Calculations on the 193Ir Mössbauer spectrum of K3IrF6 (P21/c) with DFT (r2SCAN) yield an isomer shift against Ir metal (Ir) of -3.10 mm/s.

Calculations on Mn(NH3)2F2 (C2/m) with hybrid DFT (HSE06) yield a sizes of the largest moments within atomic spheres (Mn) of 4.29 μB.

With DFT (r2SCAN), we obtain for AcSiBO5 (P3121, #152) a mean Bader basin volume (Ac) of 20.8 Å³, a mean Bader basin volume (Si) of 2.8 Å³, a mean Bader basin volume (B) of 1.2 Å³ and a mean Bader basin volume (O) of 14.5 Å³.

Calculations on Ba6InI5 (C2/m) with r2SCAN+rVV10 yield a states at the Fermi level of 0.42 per eV per atom.

With DFT (r2SCAN), we obtain for MgZn2-type Mg2Dy a states at the Fermi level of 0.93 per eV per atom.

With DFT (r2SCAN), we obtain for MoNbGe (Pnma, #62) a states at the Fermi level of 0.67 per eV per atom.

Calculations on Hf5YN6 (C2/m, #12) with DFT (r2SCAN) yield an elastic constant (C11) of 470 GPa, an elastic constant (C12) of 141 GPa, an elastic constant (C13) of 172 GPa, an elastic constant (C22) of 474 GPa, an elastic constant (C23) of 171 GPa and an elastic constant (C33) of 440 GPa.

With r2SCAN+rVV10, we obtain for C24H24B2O6 (P-1) an electron density of states mass of 7.2 m_e, an effective density of conduction states at 300 K of 4.8e+20 per cm³, a distance to the next conduction band of 0.03 eV, a hole mass of 5.4 m_e, a hole density of states mass of 7.5 m_e and an effective density of valence states at 300 K of 5.2e+20 per cm³.

With DFT (r2SCAN), we obtain for InNi3 (Pm-3m, #221) a nearest neighbours (Ni–In) of 2.62 Å and a nearest neighbours (Ni–Ni) of 2.62 Å.

Calculations on BaTl2I4 (Cmmm, #65) with r2SCAN+rVV10 shifted to the HSE06 gap yield a refractive index at 589 nm (along a) of 2.23, a refractive index at 589 nm (along b) of 2.27 and a refractive index at 589 nm (along c) of 2.30.

Calculations on ScMgRbSe3 (P21/m, #11) with r2SCAN+rVV10 yield an electron density of states mass of 1.6 m_e, an effective density of conduction states at 300 K of 5.2e+19 per cm³, a distance to the next conduction band of 0.28 eV, a hole mass of 1.0 m_e, a hole density of states mass of 1.1 m_e and an effective density of valence states at 300 K of 3.1e+19 per cm³.

With r2SCAN+rVV10, we obtain for PaTe3 (P21/m, #11) a mean Bader basin volume (Pa) of 21.9 Å³ and a mean Bader basin volume (Te) of 36.0 Å³.

With DFT (r2SCAN), we obtain for ordered LiTa0.125Nb0.875O3 (R3, #146) a bulk over shear modulus of 1.69, a longitudinal sound speed of 6.52 km/s, a transverse sound speed of 3.75 km/s, a mean sound speed of 4.17 km/s, a Debye temperature of 565 K and a minimum lattice thermal conductivity of 1.6 W/(m K).

With hybrid DFT (HSE06), we obtain for LiCoRhF6 (P42nm) a sizes of the largest moments within atomic spheres (Co) of 2.65 μB.

Calculations on AgPt3Sr4 (Pmm2, #25) with DFT (r2SCAN) yield a shear modulus of 23.3 GPa, a Young's modulus of 60.6 GPa, a Poisson ratio of 0.30, a density of 7.92 g/cm³, a hydrostatic bulk modulus of 49.5 GPa and a universal anisotropy index of 0.25.

With DFT (r2SCAN), we obtain for Ag3GeP7 (P21/m) a mean Bader charge (Ag) of 0.16 e, a mean Bader charge (Ge) of 0.50 e and a mean Bader charge (P) of -0.14 e.